crystal; space group; case; theory; remark; result
a-HfO2 slab with 6.7 surface OH per nm²; -; "reaction O-H* + HfCp(NMe2)3 → O-Hf(C5H5)(NMe2)2* + HNMe2 (HfCp(NMe2)3 = (cyclopentadienyl)tris(dimethylamido)hafnium) at a full inhibitor layer of pivalic acid (bound by tBuCOOH + OH* → C5H9O2* + H2O; 3.3 per nm²), less one molecule per cell,, 1.19 nm² cell, gas at 10 Pa"; transition-state theory on optB88-vdW//r²SCAN+rVV10; "not checked against measurements; one patch of a glass that a learned potential made; with estimated vibrations"; "log10 of the net rate per site in s⁻¹, ignoring competing reactions (150 °C) -20.6; log10 of the net rate per site in s⁻¹, ignoring competing reactions (250 °C) -17.6; log10 of the net rate per site in s⁻¹, ignoring competing reactions (350 °C) -15.9"
Mo(110) surface with a 1/2 ML (2×1) oxygen overlayer in threefold sites; -; "C atom (in C2H5; bonded to 3 H and C) of reacted ZnEt2 (split into C2H5Zn (on Mo) and C2H5 (on Mo)), coverage 0.89 per nm²"; r²SCAN ΔSCF on r²SCAN+rVV10 geometries; "its lab check passed, but had no case like this; other products may be lower"; core-level C 1s binding energy (from the Fermi level, calibrated to one measured line) 284.09 eV
PtSi; No. 62; isolated 1.08 nm thick (010) slab, 6 atomic layers, 300 K, current along [001]; PBEsol on rescaled r²SCAN geometries; not checked against measurements; "ballistic conductance per width (Fermi level shifted by -0.2 eV) 3.26 G₀/nm; ballistic conductance per width (Fermi level shifted by -0.1 eV) 4.52 G₀/nm; ballistic conductance per width (Fermi level shifted by +0.1 eV) 4.92 G₀/nm; ballistic conductance per width (Fermi level shifted by +0.2 eV) 5.13 G₀/nm"
the gas-phase reaction Al(N(CH3)2)Br2 → AlHBr2 + CH3NCH2; -; -; r²SCAN+rVV10//PBE0-D3(BJ); not checked against measurements; reaction enthalpy at 298 K 192.1 kJ/mol
Ge dangling bond (backed by three Ge) with added H near the interface of nitrided GeO2 on Ge(001); -; 0.9 Å into the Ge from interface 2; HSE06; "one site in one model; a lower structure may be missing; not checked against measurements"; "binding energy (positive if bound) relative to a free H atom (charge 0 before and after) 2.88 eV; binding energy (positive if bound) relative to a free H atom (Fermi level at the VBM of Ge) 2.88 eV; binding energy (positive if bound) relative to a free H atom (Fermi level at mid-gap of Ge) 2.61 eV; binding energy (positive if bound) relative to a free H atom (Fermi level at the CBM of Ge) 2.28 eV"
AlCl3 adsorbed on chlorinated α-Al2O3(0001), with 5.1 terminal Cl and 5.1 bridging OH per nm²; -; coverage 0.73 per nm², intact; HSE06-D3//r²SCAN+rVV10; not checked against measurements; adsorption energy (against half a free Al2Cl6 molecule) -0.15 eV
unsupported 5-cation-layer (010) slab cleaved from ferroelectric o-ZrO2 (Pca21); -; polar axis c, bare; LDA on r²SCAN+rVV10 geometries; "not checked against measurements; it may have no barrier to the lower form; only metastable"; "surface energy (mean of both faces) 2.21 J/m²; energy relative to the bulk monoclinic (P21/c) phase 778.8 meV per cation; magnitude of the difference between its faces' vacuum levels 0.05 eV"
amorphous SiO2 with 4.1 Si-CH3 per nm²; -; "C atom (in C4F5; bonded to 2 F and 2 C) of reacted hexafluorobutadiene (split into C5H3F5 (with CH3 from the slab, with no bond to the surface) and F (on Si)), coverage 0.69 per nm²"; PBEsol ΔSCF on r²SCAN+rVV10 geometries; "its lab check passed, but had no case like this; one small patch, and a learned potential made the glass; other products may be lower"; core-level C 1s binding energy (from the vacuum level of the adsorbate-free surface, calibrated to one measured line) 295.34 eV
a-Si3N4 surface bearing 4.3 NH2 groups and 4.3 NH groups per nm²; -; "HfCl4 adsorbed on a full inhibitor layer of acetylacetone (enol) (bound by Hacac + NH2* → C5H7O2* + NH3; 3.4 per nm²), 1.16 nm² cell, gas at 10 Pa"; transition-state theory on r²SCAN+rVV10; "not checked against measurements; one patch of a glass that a learned potential made; the slab has a lower form; with estimated vibrations"; log10 of the equilibrium fractional coverage by the intact molecule, ignoring reactions (250 °C) -0.6
clean Cu(111) surface after uptake of 18.2 Br atoms/nm²; -; reaction HBr(g) → Br(surface) + 1/2 H2(g), 0.66 nm² cell; rev-vdW-DF2//r²SCAN+rVV10; "r2SCAN+rVV10 missed its lab check; a rebuilt layer, which a real surface needn't reach"; mean reaction energy (from zero up to this coverage) -0.51 eV
Li2PtSb; No. 216; r2SCAN structure; LAK + Boltzmann transport with a constant mean free path; not checked against measurements; "transverse orbital magnetoresistance Δρ/ρ (averaged over three axes, with field times mean free path at 100 T nm) 0.55 %; transverse orbital magnetoresistance Δρ/ρ (averaged over three axes, with field times mean free path at 1000 T nm) 18 %; longitudinal orbital magnetoresistance Δρ/ρ (averaged over three axes, with field times mean free path at 100 T nm) 0.55 %; longitudinal orbital magnetoresistance Δρ/ρ (averaged over three axes, with field times mean free path at 1000 T nm) 16 %"
a-InGaZnO4 slab with 6.9 surface OH per nm²; -; "reaction MoO2Cl2 → MoO2Cl* + Cl* at a full inhibitor layer of aniline (bound by aniline + OH* → C6H6N* + H2O; 4.3 per nm²), 1.16 nm² cell, gas at 10 Pa"; transition-state theory on r²SCAN+rVV10; "not checked against measurements; an unconfirmed saddle; one patch of a glass that a learned potential made; the product can fall back, so it assumes a further step that takes 1 s; the slab has a lower form; with estimated vibrations"; "log10 of the net rate per site in s⁻¹, ignoring competing reactions (250 °C) -7.2; log10 of the net rate per site in s⁻¹, ignoring competing reactions (400 °C) -8.6; log10 of the net rate per site in s⁻¹, ignoring competing reactions (550 °C) -9.4"
Ir(CO)4⁻(g) → Ir(CO)3⁻(g) + CO(g); -; -; ωB97M-V//ωB97X-D3(BJ); not checked against measurements; dissociation energy at 0 K 1.69 eV
Br⁻ production by DEA to gas-phase ScCl2Br with ScCl2 as the neutral fragment; -; -; ωB97M-V//ωB97X-D3(BJ); "not checked against measurements; unsure, as CCSD(T) disagrees"; thermochemical threshold energy at 0 K 1.11 eV
Y2Si2O7 in the amorphous state; -; reaction Y-O + H2O → Y-OH + H-O of one molecule with one Y-O bond, at one 2.37 Å bond picked as typical, with the attacked Y bonded to 7 O, and the leaving O to 1 Si and 2 Y at angles of 87° and 129° to the bond; r²SCAN+rVV10; "a learned potential made the glass; other bonds change too; rough, as the saddle's unstable mode wasn't resolved; the attacked bond doesn't fully break"; zero-point correction to the transition-state energy (relative to the free gas and the empty glass) 0.06 eV
reaction of adsorbed AlBr with adsorbed H to form adsorbed Al and adsorbed HBr on W(110); -; -; rev-vdW-DF2; "this method missed its lab check; probably too high; no saddle, and the path may rise further"; energy of the proposed path's top above the separately adsorbed reactants 2.24 eV
In-Ga-Zn oxide (amorphous, 2:2:1 metal atomic ratio); -; O atom (bonded to 2 Ga and 1 Zn at 1.79 to 2.02 Å), defect-free, quenched sample 7; r²SCAN; "such values missed their lab check; a learned potential made the glass"; "quadrupole coupling C_Q of ¹⁷O 5.34 MHz; field-gradient asymmetry η 0.44"
clean platinum (111) surface; -; "MoCl5 adsorbed on a full inhibitor layer of (dimethylamino)trimethylsilane (bound by SiMe3(NMe2) → SiC5H14N* + ½ H2; 1.8 per nm²), 1.67 nm² cell"; transition-state theory on optB88-vdW//r²SCAN+rVV10; "not checked against measurements; its electronic state is in doubt; the inhibitors move aside, over an unknown barrier; with estimated vibrations"; "Arrhenius activation energy of molecular desorption (400 °C) 1.55 eV; log10 of the rate constant of molecular desorption in s⁻¹ (250 °C) 3.2; log10 of the rate constant of molecular desorption in s⁻¹ (400 °C) 6.6; log10 of the rate constant of molecular desorption in s⁻¹ (550 °C) 8.7"
Rh(CO)2⁺ + SiH3 + 2e⁻ channel in electron ionization of gas-phase Rh(SiH3)(CO)2; -; -; ωB97M-V//ωB97X-D3(BJ); "not checked against measurements; a ground state's spin is unsure"; thermochemical threshold energy at 0 K 10.57 eV
peracetic acid oxidation of the Si-H bond of Si(OH)F2-H in water; -; 3 further explicit waters, etchant at 1 mol/L, multistep oxidation; ωB97M-V/C-PCM//B3LYP-D4; this method missed its lab check; "Gibbs energy of the reactant complex relative to the separated reactants (25 °C) 30.6 kJ/mol; Gibbs energy of the first transition state relative to the separated reactants (Si-O forms and H transfer, 25 °C) 44.0 kJ/mol; Gibbs energy of the first intermediate relative to the separated reactants (adduct, 25 °C) 43.7 kJ/mol; Gibbs energy of the second intermediate relative to the separated reactants (adduct, 25 °C) 41.5 kJ/mol; Gibbs energy of the third transition state relative to the separated reactants (Si-O forms, 25 °C) 61.1 kJ/mol; Gibbs energy of the third intermediate relative to the separated reactants (adduct, 25 °C) 28.3 kJ/mol"
SiBr3N(CH3)2 adsorbate on the silicon-terminated (112) face of tetragonal-phase WSi2; -; -; r²SCAN+rVV10//rev-vdW-DF2; the same calculation in rev-vdW-DF2 missed its lab check on binding energies; "harmonic free energy of adsorption at 10 Pa (200 °C) 0.38 eV; harmonic free energy of adsorption at 10 Pa (300 °C) 0.68 eV; harmonic free energy of adsorption at 10 Pa (400 °C) 0.98 eV"
aqueous half-reaction [Cu(NO3)(H2O)5]⁺ + e⁻ ⇌ [Cu(NO3)(H2O)3] + 2 H2O; -; ligand, in any protonation state: nitrate; r²SCAN-D4/SMD//B3LYP-D4 with 12 explicit outer waters; the method's mean absolute error on like measurements is 0.30 V; standard reduction potential vs SHE 0.07 V
a single W adatom at a B step (with a triangular microfacet) of Rh(111); -; -; r²SCAN+rVV10; "the adatom is metastable, as it's lower once it enters or rearranges the surface; the slab's magnetism may be an artefact"; energy at the step's foot relative to the terrace -1.132 eV
reaction Ni(dmap)2* + H* → Ni(dmap)* + Hdmap* on Si-terminated NiSi2(111); -; Hdmap: 1-dimethylamino-2-propanol, dmap: 1-dimethylamino-2-propoxide; RPBE//rev-vdW-DF2; "the path may rise further; only an estimate, as no saddle converged"; activation barrier from the separately adsorbed reactants 1.45 eV